DFT results

vdW-DF-cx gives Ti on the Nb site in LuNbSe4 (P-6m2) (-1% biaxial strain in the (0001) plane, 1/4 doping) (remark: doubtful: it includes the strain energy of another functional's geometry) a substitution energy of -0.31 eV.
DFT (LDA) predicts that Y on the Mg site (site 2 of 3) in ordered Mg0.375Zn0.625O (Pm) (1/6 substitution) (remark: doubtful: it includes the strain energy of another functional's geometry) has a substitution energy of -1.08 eV.
MACE-MPA-0 (machine-learned potential) predicts that Sn on the Tl site (site 2 of 3) in Th3Tl5 (Cmcm) (1/20 substitution) has a substitution energy of -0.68 eV.
MACE-MPA-0+D3(BJ) (machine-learned potential) predicts that P on the Se site (site 3 of 4) in ordered W0.75Mo0.25SeTe (P3m1) (1/12 substitution) has a substitution energy of 0.97 eV.
DFT (r2SCAN) gives Ge on the Si site (next to 6 Co and 3 Pd) in CoPdSi (P-62m) (1/9 substitution) (remark: doubtful: it includes the strain energy of another functional's geometry) a substitution energy of 0.99 eV.
MACE-MPA-0+D3(BJ) (machine-learned potential) gives I on the S site (site 4 of 4) in MoSSe (Cm) (1/8 substitution) a substitution energy of 1.21 eV.
MACE-MPA-0 (machine-learned potential) gives Hf on the W site in tetragonal WSi2 (1/9 substitution) a substitution energy of 0.30 eV.
PET-OMat-S+D3(BJ) (machine-learned potential) predicts that As on the Se site in beta-InSe (P63/mmc) (1/16 substitution) has a substitution energy of 1.40 eV.